Q: What does DFT-r2SCAN give for Ga₂NbZr₃C₂ (P-3m1, #164) (P-3m1 ordering, 17% unlike pairs)?
A: The density of states N(E) averaged over approximately EF ± 0.4 eV is 0.337 states/eV per atom and the energy per atom referenced to the P3m1 atomic arrangement is -0.210 meV atom⁻¹.

Q: What does DFT-r2SCAN give for AlGaN₂ (Cm, #8) (-0.75% (100) biaxial strain)?
A: The cell length a is 11.56 Å, the b-axis length is 3.123 Å, the c-axis lattice parameter is 5.404 Å, the ρ is 4.800 g/cc, the mean nearest-neighbor separation is 1.894 Å and the shortest Al nearest-neighbour distance is 1.873 Å.

Q: What does mBEEF give for HgSbTe2 (Amm2)?
A: The density of states N(E) averaged over approximately EF ± 0.2 eV is 0.397 states/eV per atom and the ⟨vF⟩ is 8.475 10⁵ m/s.

Q: What does DFT-r2SCAN give for AuCu3 (Pmm2)?
A: The density of states N(E) averaged over approximately EF ± 0.2 eV is 0.314 states/eV per atom, the G_VRH is 42.00 GPa, the Hill-averaged Young's modulus is 115.7 GPa, the Poisson's ratio from the Hill-averaged bulk and shear moduli is 0.377, the longitudinal wave velocity of the polycrystalline aggregate is 4.179 km s⁻¹ and the speed of sound (shear waves, polycrystal) is 1.857 km s⁻¹.
In experiments on AuCu3 (fcc, Fm-3m), the Young's modulus is 114.74 GPa (polycrystal).